Q: What does DD-PBE0 give for the V(Te)× defect (site 1 of 2) in Pb7Se4Te3 (space group Immm, No. 71) (28-atom simulation cell)?
A: The calculated energy gap between occupied and unoccupied states is 0.136 eV.

Q: What does r2SCAN+rVV10 give for the Se(As) defect (site 2 of 2) in ordered NbAs0.25P0.75 (space group Pm, No. 6) (1 of 4 replaced)?
A: The calculated energy gap between occupied and unoccupied states is 0.000 eV.

Task: estimate the AM05 result for In4NPAs2 (space group Pmm2).
Answer: calculated energy gap between occupied and unoccupied states 0.000 eV

Task: estimate the DFT (LDA) result for the Mo(Zn) defect in stannite-type Cu2ZnSiTe4 (1 of 4 replaced) (remark: doubtful: the moment doesn't fit the electron count, so bands are partly filled on this k-mesh).
Answer: calculated energy gap between occupied and unoccupied states 0.000 eV

Q: What does r2SCAN0 give for B substituting for Si in SnHfSi2O7 (space group C2) (16.7% B)?
A: The calculated energy gap between occupied and unoccupied states is 2.618 eV, the net μ_spin per cell is 1 μB and the largest on-site spin moment is 0.238 μB.

Task: estimate the BEEF-vdW result for the Te(In) defect in α-copper indium diselenide (1 of 8 replaced).
Answer: calculated energy gap between occupied and unoccupied states 0.000 eV

Q: What does r2SCAN+rVV10 give for the Cr(Ge) defect (6-fold site) in monoclinic CaGe2O5 (1 of 8 replaced)?
A: The calculated energy gap between occupied and unoccupied states is 0.991 eV.

Task: estimate the DFT (LDA) result for the Te(Ge) defect in chalcopyrite-type zinc germanium phosphide (1 of 8 replaced).
Answer: calculated energy gap between occupied and unoccupied states 0.000 eV